| Crystal | Symmetry | System | Theory | Remark | Result |
|---|---|---|---|---|---|
| orthorhombic CdZnHg2STe3 | Amm2 | -2.4% biaxial strain in the (001) plane, other dimensions held | r2SCAN | - | lowest optical phonon at the zone centre (negative if imaginary) 14.65 cm⁻¹ |
| orthorhombic CsPH2 | Imm2 | - | PBEsol | without LO-TO splitting | highest zone-center phonon 2257 cm⁻¹ |
| monoclinic BaSrSnTe3 | C2/m | - | PBEsol | - | bulk modulus 35 GPa |
| hexagonal Fe3Sn2Pb | P-6m2 | - | BEEF-vdW | - | formation energy 0.17 eV per atom |
| Cu2CdTiS4 | I-42m | - | PBEsol | - | shear modulus (Hill average) 18.43 GPa; Young's modulus (Hill average) 51.48 GPa; elastic constant C11 100.4 GPa; elastic constant C12 76.64 GPa; elastic constant C13 73.06 GPa |
| tetragonal Ti3AuZn2 | P4mm | - | HSE03 | - | volume 16.0 Å³ per atom |
| orthorhombic Ta3WCo2 | Fmm2 | - | PBEsol | - | lowest optical phonon at the zone centre (negative if imaginary) 91.08 cm⁻¹ |
| triclinic CdGaAlSe3Te | P1 | - | r2SCAN+rVV10+SOC | - | theoretical smallest direct gap 1.979 eV |
| monoclinic K2HgBr3Cl | Cm | - | HSE06 | - | theoretical band gap 3.16 eV |
| Cd2Sn2AsP3 | C2 | - | evGW@r2SCAN | - | theoretical smallest direct gap 0.848 eV |
| orthorhombic strontium hafnate (SrHfO3) | Cmcm | - | optPBE-vdW | - | volume 13.9 Å³ per atom |
| rhombohedral Na3CdF6 | R3 | - | HSE06 | - | theoretical band gap 0.00 eV |